Computed values

Compound, System, Theory, Remark, "Interlayer spacing between cation layers 1 and 2 (numbered from the surface, averaged over both faces) [Å]", "Interlayer spacing between cation layers 2 and 3 (numbered from the surface, averaged over both faces) [Å]", "Interlayer spacing between cation layers 3 and 4 (numbered from the surface, averaged over both faces) [Å]", "Interlayer spacing between cation layers 4 and 5 (numbered from the surface, averaged over both faces) [Å]"
unsupported (100) nanosheet comprising 8 cationic layers of t-HfO2 (P42/nmc), "indices based on a 3.6 × 3.6 × 5.2 Å unit cell, +3% in-plane biaxial strain, no adsorbates", r2SCAN+rVV10, "not checked against measurements; the film left that phase as it relaxed, and what it became depends on the search", 1.064, 2.498, 1.196, 2.409